Simulation summary

## hexagonal close-packed rhenium
r²SCAN results
remark: doubtful
average Fermi velocity: 5.271 10⁵ m/s